{"formula": "isolated Ta adatom on Cu(111) at an A step (square microfacet)", "xc": "RPBE", "remark": "the same calculation in r2SCAN+rVV10 missed its lab check on barriers; the adatom is metastable, as it's lower once it enters or rearranges the surface; functionals disagree on its spin", "upper-terrace diffusion barrier (hopping) [eV]": 0.071, "diffusion barrier for hopping along the lower step edge [eV]": 0.327, "E_hop for descent over the step (from the upper edge) [eV]": 1.011, "ESB for a descending hop (descent transition state relative to terrace transition state) [eV]": 0.933, "step-down diffusion barrier via atomic exchange, relative to the upper-edge site [eV]": 0.005, "saddle-point energy for step descent by exchange relative to the terrace-diffusion saddle point [eV]": -0.073}